According to r2SCAN meta-GGA, CaZrPd₂ (space group P4/mmm) has a field gradient Vzz (Ca) of -2.76 ×10²¹ V/m², a field gradient's asymmetry (Ca) of 0.00, a quadrupole coupling size (Ca) of 2.72 MHz, a highest NQR line (Ca) of 0.583 MHz, a field gradient Vzz (Zr) of 4.36 ×10²¹ V/m² and a field gradient's asymmetry (Zr) of 0.00. At the r2SCAN+rVV10 level, Ba₂BiTe₄ (space group C2/m) shows a band centre from the Fermi level (filled shells, Te 5s) of -10.30 eV, an electrons per atom (filled shells, Te 5p) of 4.8 and a band centre from the Fermi level (filled shells, Te 5p) of -1.83 eV.